{"compound": "bare Cu(111)", "system": "ordered monolayer of the thiol C6H5F9S (R-SH → RS* + ½ H2, R = 1H,1H,2H,2H-perfluorohexyl), 2.6 molecules per nm², 1 per cell", "method": "BEEF-vdW on rev-vdW-DF2 geometries", "remark": "this kind of calculation missed its lab check; without the metal adatoms that real thiolates bind; such changes were mostly too negative", "work function change upon coating [eV]": 0.38}
{"compound": "bare α-Al2O3(0001)", "system": "ordered monolayer of the thiol C8H18S (R-SH → RS* + H*, R = octyl, H* on a surface anion), 5.11 molecules per nm², 1 per cell", "method": "r²SCAN+rVV10 on rev-vdW-DF2 geometries", "remark": "this kind of calculation missed its lab check; such changes were mostly too negative", "surface-dipole contribution to the work function change on coating (vacuum-level step, no band bending) [eV]": 0.85}
{"compound": "clean Mo(110)", "system": "ordered monolayer of the phosphonic acid C6H6F9O3P (R-PO(OH)2 → RPO3H* + ½ H2, R = 1H,1H,2H,2H-perfluorohexyl), 2.38 molecules per nm², 1 per cell", "method": "optB88-vdW on rev-vdW-DF2 geometries", "remark": "this kind of calculation missed its lab check; such changes were mostly too negative; noisy by about 0.05 eV", "work function change upon coating [eV]": 0.00}
{"compound": "pristine m-HfO2(-111)", "system": "ordered monolayer of the phosphonic acid C4H11O3P (R-PO(OH)2 → RPO3H* + H*, R = butyl, H* on a surface anion), 2.29 molecules per nm², 1 per cell", "method": "rev-vdW-DF2", "remark": "this kind of calculation missed its lab check; such changes were mostly too negative; protons moved, so the layer isn't quite the equation's product", "surface-dipole contribution to the work function change on coating (vacuum-level step, no band bending) [eV]": -1.37}